Computed values

CoPdNi5 (R3m), (11-20)-oriented surface, 6.3 Å thick / vdW-DF-C09 (remark: doubtful: it includes the strain energy of another functional's geometry) / specific surface energy 2.80 J/m²
SrMg4Zn (Pmma), point defect Cd(Mg) (next to 6 Mg, 4 Sr and 2 Zn), 1/16 substitution / OFR2 / DOS within ~0.4 eV of EF 0.476 states/eV per atom
Ca2N2I (C2/c), (010)-oriented surface, 6.1 Å thick / PBEsol / DOS within ~0.2 eV of EF 0.383 states/eV per atom
Zn8S3Se3Te2 (P3m1), point defect As(Te) (site 1 of 2), 1/6 substitution / PBEsol / substitution energy 0.63 eV
WMoO6 (Pm), sheet, 1 layer / r2SCAN+rVV10 (remark: doubtful) / ionization potential 8.54 eV
BaCuSF (P4/nmm), (100)-oriented surface, 4.0 Å thick / r2SCAN+D4+SOC / EA 2.40 eV
α-ZrI2 (P21/m), 2D sheet, 1L nanosheet / HSE06+D3 / calculated direct band gap 0.871 eV [observed: bulk ZrI2 (α (β-MoTe2 type), P21/m): band gap = 0.1 eV (approximate, electrical)]
BaInSb (Pnma), (100)-oriented surface, 8.2 Å thick / PBEsol / specific surface energy 0.69 J/m²
Mg3ZrCu8 (P3m1), Zn substituting for Cu (site 1 of 4), 1 in 24 / HSE06 / DOS within ~0.4 eV of EF 0.350 states/eV per atom
KNaSn2Cl6 (R3), neutral point defect V(Sn) (3-fold site), supercell of 30 atoms / r²SCAN / average displacement of first-nearest-neighbor atoms away from the defect site 0.772 angstrom / maximum atomic displacement in the host lattice 2.291 angstrom
Cs2CaH4 (I4/mmm) / r²SCAN / V/N 23.4 Å3/atom
ZrTi3Au4In8 (I4/mmm) / SOGGA / E_form -0.32 eV per atom